Calculated properties

Be2As2O7 [P1] by r²SCAN+rVV10 => total magnetic moment per atom 0.00 μB/atom
KMo₂S₄ [P-1, triclinic] by r²SCAN+rVV10 => total magnetic moment per atom 0.00 μB/atom
Ni₂MnI₂ [P-3m1, trigonal] by r²SCAN+rVV10 => max. atomic moment 3.90 Bohr magnetons, saturation magnetisation μ_0M_s 0.00 T, energy by which FM order is favored over the best competing order -1 meV per magnetic atom
Ta₂FeB₂ [P4/mbm, tetragonal] by DFT (PBE) => calculated E_gap 0.00 eV
La3GaBr3 [Pm-3m] by r²SCAN+rVV10 => total magnetic moment per atom 0.00 μB/atom
CsMnBrCl₃ [Cmcm, orthorhombic] by r²SCAN+U+rVV10 (remark: the magnetic order is undecided) => total magnetic moment per atom 0.67 μB/atom
HfGeF₈ [C2/c, monoclinic] by r²SCAN+rVV10 => bulk modulus 44 GPa
EuSO4 [P-3m1] by r2SCAN meta-GGA (remark: the magnetic order is undecided) => total magnetic moment per atom 1.17 μB/atom